## gas-phase reaction Mg(iPrCp)2 → Mg(iPrCp) + iPrCp
a collision-limit estimate on CCSD(T)//PBE0-D3(BJ) results
remark: not checked against measurements
log10 of an upper bound on the high-pressure rate constant in s⁻¹ (200 °C): -16.2
log10 of an upper bound on the high-pressure rate constant in s⁻¹ (300 °C): -9.6
log10 of an upper bound on the high-pressure rate constant in s⁻¹ (400 °C): -5.0

## [Au(C₂H₃O₂)(H₂O)]⁰(aq), linear, singlet, ligand bound by 1 carboxyl O; ligand, in any protonation state: acetate
B3LYP-D4/C-PCM with no outer waters results
bond length from Au to the ligand's carboxyl O: 2.025 Å
bond length from Au to water: 2.089 Å

## the gas-phase reaction Fe(CO)4 → Fe(CO)3 + CO
a collision-limit estimate on PBE0-D3(BJ) results
remark: not checked against measurements; a ground state's spin is unsure
log10 of an upper bound on the high-pressure rate constant in s⁻¹ (200 °C): 2.6
log10 of an upper bound on the high-pressure rate constant in s⁻¹ (300 °C): 5.3
log10 of an upper bound on the high-pressure rate constant in s⁻¹ (400 °C): 7.2

## amorphous MoO₃ slab with a surface OH density of 4.1 per nm², modeling the native oxide on molybdenum, reaction O-H* + Ru(tmm)(CO)3 → O-Ru(CO)3(tmm·H)* (Ru(tmm)(CO)3 = tricarbonyl(trimethylenemethane)ruthenium) at a full inhibitor layer of acetic acid (bound by AcOH + OH* → C2H3O2* + H2O; 4.1 per nm²), less one molecule per cell,, surface cell area 1.46 nm²
rev-vdW-DF2//r2SCAN+rVV10 results
remark: not checked against measurements; a structure isn't fully relaxed; from a constrained structure, not a true saddle; one patch of a glass that a learned potential made; the reference layer relaxed to a lower form
transition-state energy (relative to the separated reactants): 0.58 eV
activation barrier (from the adsorbed state): 1.05 eV
shift of the transition-state energy by the inhibitor (inhibited less uninhibited surface, each at its best site): 0.40 eV